compound; space group; system; theory; result
As4SiS8; No. 216; -; r²SCAN; volume 22 A^3/atom
MgPb2I6; No. 12; +3% uniaxial strain along [010], other dimensions held; r2SCAN+D3(BJ); lowest zone-center optical phonon frequency (negative if imaginary) 15.20 1/cm